[PBEsol] anatase TiO2 with 1 La for Ti and 1 Ta for Ti in 8 formula units, lowest arrangement found, stress-free, space group P1, the ideal anatase cell's axes a ≤ b (remark: not checked against measurements): length of lattice vector a = 3.781 Å, lattice constant b = 3.830 Å, cell parameter along the c axis = 10.412 Å, V/f.u. = 37.69 Å³, largest absolute difference between a cell angle and 90° = 0.8 deg
[optB88-vdW//rev-vdW-DF2] layer of CH3O adsorbed on the silicon-terminated (021) face of C49-TiSi2 (indexed with a < c < b), surface cell area 1.36 nm² (remark: not checked against measurements; the surface itself rearranges; at best metastable in rev-vdW-DF2; may be far too high, as forms that rebuild the surface were set aside): E_f/adsorbate (mean) at 11.1 per nm², gas references CH4, H2O and H2 = 0.19 eV, E_f/adsorbate (mean) at 13.3 per nm², gas references CH4, H2O and H2 = 0.64 eV
[HSE06] monoclinic HZO (space group No. 7), O interstitial, polar orthorhombic phase, Hf and Zr in alternate (001) planes, charge +1, spin 1/2, about C1 symmetry, nucleus: O with 1 O at 1.31 Å, 2 Zr at 2.15 to 2.22 Å and 1 Hf at 2.86 Å, part of the defect, 1.31 Å from the atom with the most spin (remark: this charge is never the stable one): p-projected spin magnetization within the atom's PAW sphere = 0.305 electrons
[rev-vdW-DF2 on r²SCAN+rVV10 geometries] one Au atom on free-standing pristine monolayer 1H-MoSe2 (remark: not checked against measurements): permeation barrier across the sheet, referenced to the landing site = 3.93 eV
[ωB97M-V//ωB97X-D3(BJ)] electron-induced heterolytic cleavage SeO(OH) → Se(OH)⁺ + O⁻ in the gas phase (remark: not checked against measurements): 0 K thermochemical limit for the reaction = 11.70 eV
[optB86b-vdW on r²SCAN geometries] TaC (space group Fm-3m), Si migration by the vacancy mechanism, on C's site, paired with a vacancy of C (remark: the same calculation in r2SCAN missed its lab check): activation energy for diffusion with a frozen-in vacancy concentration = 3.14 eV
[r2SCAN] w-AlN with 16.7% In on the cation sublattice, ordered as complete columns parallel to c, Al40In8N48 supercell, cell shape and volume relaxed to zero stress: ε_11^S (static, ⊥ c) = 8.44, κ_33 (static, fixed strain) = 9.93
[ωB97M-V//ωB97X-D3(BJ)] gas-phase dissociation SnMeI⁻ → SnMe⁻ + I (remark: not checked against measurements): ΔE_diss(0 K) = 3.27 eV
[r2SCAN] tetragonal dinickel boride (space group No. 140) (remark: not checked against measurements): total Fermi surface area, summed over both spins = 39.5 Å⁻², v_F (Fermi-surface average) = 4.07 ×10⁵ m/s, density of states at the Fermi level = 0.570 states/(eV atom)
[RPBE-D3//r²SCAN+rVV10] SiH3(NMe2) adsorbed on hydroxylated rutile SnO2(110), with 4.7 terminal OH and 4.7 bridging OH per nm², molecular adsorption, coverage 0.78 nm⁻² (remark: not checked against measurements; depends on the slab's thickness): adsorption energy (negative if bound) = -0.57 eV
[r²SCAN+rVV10] unsupported (010) nanosheet comprising 6 cationic layers of m-HfO2 (P21/c), double-sided HCl adsorption, 1 per side per 26 Å² cell (remark: not checked against measurements): longitudinal surface stress along the 5.09 Å edge of the surface cell (negative if compressive) = -0.70 N/m, surface stress component perpendicular to the 5.09 Å axis (positive in tension) = 0.63 N/m, abs. shear surface stress (along the 5.09 Å cell axis) = 2.29 N/m
[r²SCAN on r²SCAN+rVV10 geometries] chlorine-passivated Si(100)-2×1 surface with a single Cl on every dimer atom, N atom (in N2, which has no bond to the surface; bonded to N; one of 2 alike) of reacted N2O (split into N2 (with no bond to the surface) and O (on Si)), 0.85 nm⁻² coverage (remark: other products may be lower): Q_Bader of N (ground state) = -0.23 e
[rev-vdW-DF2] dissociation of adsorbed SiH3OC(CH3)(CHC(CH3)(O)) into adsorbed SiH2OC(CH3)(CHC(CH3)(O)) and an adsorbed H atom on the Si-terminated (111) surface of NiSi2 (remark: not checked against measurements; a lower, chelated state may have been missed): reaction energy for separately adsorbed reactants and products = -0.60 eV
[LAK on r²SCAN geometries] non-crystalline Ga-Zn oxide of metal composition Ga:Zn = 1:1, O atom (bonded to 1 Ga and 3 Zn; 2.96 Å from the defect) at an O vacancy holding one H (charge -1; as H on metal; the missing O was bonded to 2 Ga and 2 Zn; nearest metals Ga at 1.3 Å, Zn at 1.8 Å, Zn at 2.1 Å, Zn at 3.2 Å and Zn at 3.4 Å) (remark: such values missed their lab check; a learned potential made the glass; metals trap two of the electrons, and in HSE06 such forms are almost never as stable as charge +1): C_Q (e²qQ/h) of ¹⁷O = 2.64 MHz
[scalar-relativistic r²SCAN] neutral Mn atom interacting with a neutral Ge atom in vacuum, in the lowest electronic state located: E_HOMO at R = 0.25 Å = -4.76 eV, E_HOMO at R = 0.3 Å = -3.40 eV, E_HOMO at R = 0.35 Å = -3.63 eV, E_HOMO at R = 0.4 Å = -5.10 eV, E_HOMO at R = 0.45 Å = -5.26 eV, E_HOMO at R = 0.5 Å = -5.25 eV
[PBE0-D3(BJ)//ωB97X-D3(BJ)] the gas-phase ion-pair formation e⁻ + InBr3(OMe2) → InBr2(OMe2)⁺ + Br⁻ + e⁻ (remark: not checked against measurements): 0 K thermochemical limit for the reaction = 6.89 eV